Computed values

At the DFT (r2SCAN) level, an In atom (with a share of the trapped electrons; neighbours O at 2.14, 2.18 and 2.22 Å; nearest metal In at 3.05 Å; 4.12 Å from the defect) at interstitial H (charge -1; as a hydroxyl; nearest metals Ga at 2.4 Å, Ga at 2.5 Å, Zn at 2.5 Å, Zn at 2.7 Å and In at 2.9 Å) in amorphous InGaZnO4 of low density (5.53 g/cm³) (remark: not checked against measurements; a learned potential made the glass; metals trap two of the electrons, and in HSE06 such forms are almost never as stable as charge +1; includes a lasting rearrangement of the glass; without the cell's charged background, about 0.2 eV higher per unit of positive charge; with the core hole its sign may differ) shows a ΔEB(In 1s, initial state) with respect to the pristine-film In average of 0.46 eV and an initial-state chemical shift of the In 1s XPS binding energy from the same atom's defect-free value of 0.18 eV.